Computed values

monoclinic HfVO4 (P21), neutral Li_i defect, 24-atom host supercell | DFT-PBEsol | computed largest Eg near the Fermi energy: 1.462 eV | computed energy gap between occupied and unoccupied states: 0.000 eV
α-LiAlO2, neutral Va_Li defect, 64-atom host supercell | DFT (r2SCAN) | computed largest Eg near the Fermi energy: 7.478 eV | computed energy gap between occupied and unoccupied states: 0.000 eV
half-Heusler ZrCoBi, neutral Va_Co defect, 48-atom host supercell | RPBE | computed largest Eg near the Fermi energy: 0.839 eV | computed energy gap between occupied and unoccupied states: 0.000 eV
HfS2, neutral S_Hf defect in a sheet, 36-atom host supercell | DFT-PBEsol | computed largest Eg near the Fermi energy: 1.122 eV | computed energy gap between occupied and unoccupied states: 1.122 eV